Simulation summary

Crystal	Space group	System	Functional	Result
monoclinic PbGeGa₂F₁₀	#5	-	PBEsol+D3(BJ)	conduction-band effective mass 0.62 m_0
tetragonal Rb₂NiBr₅	#107	-	LDA	highest spin magnetic moment among all atomic sites 0.620 μ_B
triclinic C₂₂H₁₅I₂O₆P	#1	-	MGGAC	theoretical bandgap energy 3.34 eV
Ni2AuIn	P4/mmm	-	SCAN+rVV10	heat of formation -0.13 eV atom⁻¹
WCu4	I4/m	-	PBEsol	bulk modulus 201 GPa
palmierite-type Ba₃Nb₂O₈	#166	-	HSE12s	theoretical minimum direct energy gap 6.468 eV
Ca2Zn7Al	P-4m2	on the lattice of Sr2Zn7Al	r²SCAN	theoretical bandgap energy 0.00 eV
tetragonal CdSnZn₂Te₄	#82	+1.5% biaxial strain in the (001) plane, other dimensions held	PET-MAD-S 1.6 (machine-learned potential)	energy difference ΔE with respect to the unstrained lattice 3.911 meV/atom; average in-plane stress (tensile positive) 1.194 GPa
orthorhombic BaCaHf₂O₆	#38	-	PBEsol	conduction-band effective mass 0.68 m_0
rhombohedral In₃Ga₄Sb₃As₄	#160	at 4.5 GPa	r²SCAN	a 4.183 Å; lattice constant c 72.13 Å; volumetric mass density 5.871 g/cm³; average nearest-neighbor distance 2.515 Å; shortest In–X distance (X in the first shell) 2.572 Å; largest In–ligand distance in the first coordination shell 2.771 Å
trigonal Hf₃WSi₂C₆	#156	-	r²SCAN	volume per atom 13.5 A^3/atom
triclinic C₁₈H₁₂N₄	#2	at 1.5 GPa	r2SCAN+D3(BJ)	conduction-band effective mass 0.87 m_0
orthorhombic cyanogen	#61	-1% biaxial strain in the (001) plane	HSE06+D3	theoretical bandgap energy 6.28 eV
trigonal BaMg₂P₂O₈	#147	-1% biaxial strain in the (0001) plane	HSE03	theoretical minimum direct energy gap 6.453 eV
monoclinic Ca₂Ag₂CuNi₇	#6	-	r²SCAN	a 4.918 Å; b-axis length 4.894 Å; lattice constant c 6.936 Å; volumetric mass density 7.662 g/cm³; average nearest-neighbor distance 2.573 Å; lattice angle β of the conventional cell 90.25 °
rhombohedral BiGaCl₆	#148	-	PBEsol	bulk modulus 27 GPa